Computed values

Within PBE, CsFeS2 (Immm) (+1.5% uniaxial strain along [010]) (remark: doubtful: it relaxed to a cell whose proportions differ from the given one's by over 8%) is found to have a hole eff. mass (directional harmonic avg.) of 1.864 m_0, a largest local magnetic moment (spin contribution) of 2.694 μ_B, a strain energy per atom of 0.610 meV per atom and a uniaxial stress (+ tensile, − compressive) of 0.426 GPa.
Within PBE+D3(BJ), ordered In₀.₅Ga₀.₅S (P6̄m2) is found to have an incompressibility of 32 GPa.
Within LAK, Au₂In₆Sn (P3̄m1) (P3m1 configuration, 17% heteroatomic pairs) (remark: doubtful) is found to have a density of states within about 0.4 eV of the Fermi energy of 0.296 states/eV per atom.
Experimentally, MoN (Fm-3m) has a band gap of 0 eV (B1, a metal, no gap). Within PW91, B1-MoN (Fm-3m) is found to have a calculated band gap Eg of 0.0 eV.
Within PBEsol, Cd₃PBi (P3m1) (at p = 2 GPa) is found to have a cell parameter a of 4.289 Å, a lattice parameter c of 7.396 Å, a density of 8.135 g/cm3, a mean nearest-neighbour distance of 2.750 Å and a mean distance between the bismuth site and the 7 closest atoms of 3.035 Å.
Within PBE, Au₃PdSn₄ (P2/m) (+2% [100] uniaxial strain) is found to have a cell parameter a of 5.813 Å, a b of 4.290 Å, a lattice parameter c of 7.423 Å, a density of 10.52 g/cm3, a mean nearest-neighbour distance of 2.834 Å and a shortest Au–neighbor distance in the first coordination shell of 2.849 Å.
Within LDA, MnNiAl (P63/mmc) (+2% uniaxial strain along [1-100], other dimensions held) is found to have a density of states within about 0.2 eV of the Fermi energy of 0.686 states/eV per atom, a spin polarisation near the Fermi level of -38.78 % and a largest local magnetic moment (spin contribution) of 2.997 μ_B.
O3-NaCoO₂ was studied in PET-OMat-S (machine-learned potential), where its cell volume per atom equals 10 Å³ per atom.
Co₂Cu₃ (R3̄m) was studied in MACE-MPA-0 (machine-learned potential), where its cell volume per atom equals 11 Å³ per atom.
Al2PSb (P-4m2) was studied in PBEsol+D3(BJ), where its calculated band gap Eg equals 0.5 eV.
Within PBEsol, BaPbSn2O6 (Amm2) (+1% biaxial strain in the (001) plane, other dimensions held) is found to have a calculated Eg^dir of 1.542 eV.
PAsO₄ (Pnma) ((001) plane strained biaxially by -0.8%) was studied in PBE+rVV10L, where its hole eff. mass (directional harmonic avg.) equals 2.802 m_0.